At the DFT (r2SCAN) level, ScZrFeRh [#99] shows a reflectance at a wavelength of 450 nm of 47 %, a reflectance at a wavelength of 550 nm of 50 %, a reflectance at a wavelength of 633 nm of 54 % and a reflectance at a wavelength of 650 nm of 55 %.
According to DFT (r2SCAN), Pd5Al2Ge [#55] has a reflectance at a wavelength of 450 nm of 48 %, a reflectance at a wavelength of 550 nm of 54 %, a reflectance at a wavelength of 633 nm of 56 % and a reflectance at a wavelength of 650 nm of 56 %.
At the DFT (r2SCAN) level, SrMg10Zn2 [Fmmm] shows a reflectance at a wavelength of 450 nm of 81 %, a reflectance at a wavelength of 550 nm of 82 %, a reflectance at a wavelength of 633 nm of 81 % and a reflectance at a wavelength of 650 nm of 81 %.
According to DFT (r2SCAN), MoPd3 [#139] has a reflectance at a wavelength of 450 nm of 73 %, a reflectance at a wavelength of 550 nm of 64 %, a reflectance at a wavelength of 633 nm of 62 % and a reflectance at a wavelength of 650 nm of 62 %.
At the DFT (r2SCAN) level, SrAlGe [#194] shows a reflectance at a wavelength of 450 nm of 41 %, a reflectance at a wavelength of 550 nm of 40 %, a reflectance at a wavelength of 633 nm of 39 % and a reflectance at a wavelength of 650 nm of 39 %.
At the DFT (r2SCAN) level, ThInH [#63] shows a reflectance at a wavelength of 450 nm of 53 %, a reflectance at a wavelength of 550 nm of 53 %, a reflectance at a wavelength of 633 nm of 54 % and a reflectance at a wavelength of 650 nm of 54 %.
According to DFT (r2SCAN), Pt2SnBi [#59] has a reflectance at a wavelength of 450 nm of 59 %, a reflectance at a wavelength of 550 nm of 67 %, a reflectance at a wavelength of 633 nm of 69 % and a reflectance at a wavelength of 650 nm of 70 %.
At the DFT (r2SCAN) level, L21 Co2MnAl shows a reflectance at a wavelength of 450 nm of 54 %, a reflectance at a wavelength of 550 nm of 47 %, a reflectance at a wavelength of 633 nm of 44 % and a reflectance at a wavelength of 650 nm of 44 %.
At the DFT (r2SCAN) level, CuAl5 [P4/mmm] shows a reflectance at a wavelength of 450 nm of 85 %, a reflectance at a wavelength of 550 nm of 83 %, a reflectance at a wavelength of 633 nm of 78 % and a reflectance at a wavelength of 650 nm of 78 %.
According to DFT (r2SCAN), Ag2ZnGa8 [#12] has a reflectance at a wavelength of 450 nm of 76 %, a reflectance at a wavelength of 550 nm of 73 %, a reflectance at a wavelength of 633 nm of 73 % and a reflectance at a wavelength of 650 nm of 73 %.
At the DFT (r2SCAN) level, TaV [#194] shows a reflectance at a wavelength of 450 nm of 65 %, a reflectance at a wavelength of 550 nm of 64 %, a reflectance at a wavelength of 633 nm of 61 % and a reflectance at a wavelength of 650 nm of 61 %.
According to DFT (r2SCAN), PdAu2Zn8 [Imm2] has a reflectance at a wavelength of 450 nm of 70 %, a reflectance at a wavelength of 550 nm of 69 %, a reflectance at a wavelength of 633 nm of 70 % and a reflectance at a wavelength of 650 nm of 70 %.
According to DFT (r2SCAN), V2ZnC [#194] has a reflectance at a wavelength of 450 nm of 49 %, a reflectance at a wavelength of 550 nm of 55 %, a reflectance at a wavelength of 633 nm of 51 % and a reflectance at a wavelength of 650 nm of 53 %.
At the DFT (r2SCAN) level, Nb2Ni3Ga [#69] shows a reflectance at a wavelength of 450 nm of 62 %, a reflectance at a wavelength of 550 nm of 61 %, a reflectance at a wavelength of 633 nm of 60 % and a reflectance at a wavelength of 650 nm of 60 %.
At the DFT (r2SCAN) level, Ta2RhPt [#123] shows a reflectance at a wavelength of 450 nm of 55 %, a reflectance at a wavelength of 550 nm of 60 %, a reflectance at a wavelength of 633 nm of 57 % and a reflectance at a wavelength of 650 nm of 56 %.
According to DFT (r2SCAN), NbAlB [#63] has a reflectance at a wavelength of 450 nm of 50 %, a reflectance at a wavelength of 550 nm of 46 %, a reflectance at a wavelength of 633 nm of 42 % and a reflectance at a wavelength of 650 nm of 41 %.